compound, symmetry, system, theory, result
Y3NiSn5, "P-62m, hexagonal", "(10-10) face, d_slab = 13.3 Å", HSE06 hybrid DFT, density of states within about 0.2 eV of the Fermi level 0.377 states/eV per atom
Ru4Cu3O12, "Im-3, cubic", "P_{O} defect, site fraction 1/24", MACE-MPA-0 (machine-learned potential), substitution energy 1.5 eV
Pb2CdSSe2, Imm2, -, DFT (PBEsol), calculated widest gap near the Fermi level 0.215 eV; calculated gap between filled and empty levels 0.215 eV
KScTl2I6, "R3, rhombohedral", -, r2SCAN meta-GGA, lattice constant a 8.519 Å; lattice constant c 21.43 Å